DFT results

formula  symmetry  functional  long-wavelength index of refraction  ε$_∞$  refractive index n (λ = 589 nm)  optical birefringence (λ → ∞)  Δn(589 nm)  photon energy at which the direct absorption coefficient reaches 1 μm⁻¹ [eV]
Sn$_2$LaNaSe$_4$  No. 10  r2SCAN+rVV10 shifted to the HSE06 gap  3.13  9.79  3.77  0.151  0.244  1.97
MgRh2RuO6  R3  r2SCAN shifted to the HSE06 gap  3.03  9.19  3.05  0.155  0.508  1.77